First-principles data

PtNiAl3 (P3m1, No. 156) by r2SCAN meta-GGA -> mass density 7.516 g/cm³, avg. NN distance r_NN 2.469 angstrom, average bond length from Ni to its 11 closest atoms 2.608 angstrom, average bond length from Pt to its 11 closest atoms 2.632 angstrom
Pd3NiGe4 (Pm), neutral Pd-on-Ni antisite, 32-atom cell, from the pure elements by DFT-LDA (remark: doubtful: it includes the strain energy of another functional's geometry) -> formation enthalpy -0.49 eV
SnFe3Ge (R-3m, No. 166) by MS-B86bl (remark: doubtful: it includes the strain energy of another functional's geometry) -> heat of formation -0.12 eV/atom
CoNbTa (Fmmm, No. 69), (110) surface plane, 6.4 Å slab by GGA-PBEsol -> workfunction 4.32 eV
φ-In2Ag, Y on the Ag site (YAg), 12.5% Y doping by r2SCAN+SOC -> density of states within about 0.4 eV of the Fermi energy 0.391 states/eV per atom
ordered BaN3Br0.5Cl0.5 (Pm, No. 6) by GGA-PBEsol -> volume 19.3 Å3/atom
ordered Hf0.25Zr0.5Ti0.25N (C2/m, No. 12), (010) surface plane, 6.3 Å slab by r2SCAN meta-GGA -> avg. NN distance r_NN 2.092 angstrom, extent of the slab's atomic coordinates along the surface normal 4.653 angstrom, shortest interatomic distance d_min 1.976 angstrom
zinc-blende AlAs (F-43m), (110) surface, 4.0 Å film by GGA-PBEsol -> EA 3.81 eV [experiment: AlAs (zincblende, F-43m): electron affinity 3.5 eV (298 K)]
Ni5Pt4 (I4/mmm) by EAM (force field) -> B_0 205 GPa
Hf2Pt2Se5Te3 (Pm), neutral F interstitial, 24-atom cell, from the pure elements by MS1 (remark: doubtful: it includes the strain energy of another functional's geometry) -> formation enthalpy -1.95 eV
Mo5Nb2Ta (I4/mmm, No. 139), neutral H interstitial (H_i), 32 atoms per supercell, pure elements as reference by HSE06 hybrid DFT (remark: doubtful: it includes the strain energy of another functional's geometry) -> formation enthalpy -0.23 eV
MnFe2 (P-3m1, No. 164) by MS0 -> total magnetic moment per atom 1.65 μB/atom
CuAu-I-type MnPt, W on the Pt site (WPt), site fraction 1/16 by rVV10 (remark: doubtful: the run may have ended in a false, metastable or unconverged electronic or spin state) -> density of states within about 0.4 eV of the Fermi energy 0.762 states/eV per atom, largest local magnetic moment (spin contribution) 3.249 μ_B
In2Ti3Se6 (C2/m, No. 12), (010) surface plane, 10.6 Å slab by GGA-PBEsol -> workfunction 4.35 eV
AgRhMg5 (P4/mmm, No. 123), neutral interstitial Ag (Ag_i), periodic cell with 28 atoms by r2SCAN meta-GGA -> largest host-atom relaxation distance 0.140 angstrom
FeZnSn2O6 (R3), neutral O vacancy (site 1 of 2), 40-atom cell by GGA-PBEsol -> density of states within about 0.4 eV of the Fermi energy 0.360 states/eV per atom, spin polarisation of the electronic states near the Fermi level -88.52 %, net magnetic moment of the simulation cell (spin only) 16.15 μ_B, largest local magnetic moment (spin contribution) 3.508 μ_B